Computed values

[Boltzmann transport at a constant relaxation time (r2SCAN's bands fitted to HSE06's, with spin-orbit coupling)] Pb3Te2Br2 (C2/m): transport effective mass of holes for p = 10²⁰ cm⁻³ at 600 K = 0.31 m₀, p-type Seebeck coefficient S (CRTA, p = 10²⁰ cm⁻³, T = 600 K) = 115 μV/K, ratio of the maximum n-type power factor along the best axis to the worst-axis power factor at the same carrier concentration and 600 K = 2.2, best-to-worst-axis S²σ ratio at 600 K, at the hole concentration that maximizes the best-axis S²σ = 62.5, n-type Fermi surface complexity factor N_v*K* at 10²⁰ cm⁻³ and 600 K = 1.6, Fermi surface complexity factor at 600 K for a hole concentration of 10²⁰ cm⁻³ = 1.8